polar orthorhombic (Pca21) HfO2 with Ti on 12.5% of the cation sites, (001) layer under equibiaxial strain of +2%, one Hf28Ti4O64 special quasi-random cell, domain-wall-free switching through Pbcm with oxygen displaced across the cation layers by HSE06 on r2SCAN+rVV10 geometries → calculated band gap (at the transition state) 4.36 eV
non-polar orthorhombic (Pbcn) HfO2 with La on 6.25% of the cation sites and compensating vacancies on 1.56% of the O sites, clamped to the polar phase's (111) plane at +3% biaxial strain, in its own lowest orientation, one quasi-random Hf30La2O63 cell by HSE06 on r2SCAN+rVV10 geometries (remark: not checked against measurements) → calculated band gap (counting any defect levels) 5.00 eV
bilayer of MoSiGeN4 (N-Ge-N-Mo-N-Si-N from the bottom) on MoSiGeN4 (N-Si-N-Mo-N-Ge-N from the bottom) in AbBcBbA BcCaCcB stacking, stacking order: bottom → top, anions: uppercase by LDA (remark: not checked against measurements) → calculated band gap 1.17 eV
oxygen-deficient Hf0.5Zr0.5O2 in the antipolar Pbca phase, with 3.12% of oxygen sites empty and no charge compensation, coherent with the (001) plane of the polar phase at -2% biaxial strain, in its own most stable orientation, one SQS supercell (Hf16Zr16O62) by HSE06 on r2SCAN+rVV10 geometries (remark: not checked against measurements) → calculated band gap (counting any defect levels) 2.37 eV